Calculated properties

Compound, Symmetry, Theory, Perceptual lightness L*, "CIELAB a* (+ red, − green)", CIELAB b*, C*
TiNbZnSn, #47, r2SCAN, 75, 1, 3, 3
Sr2Ga3Ge4, #64, r2SCAN, 84, 1, 3, 3
Zr2RuZn, #123, r2SCAN, 79, -1, 6, 6
Ti2Rh6H, #225, r2SCAN, 84, 4, -5, 6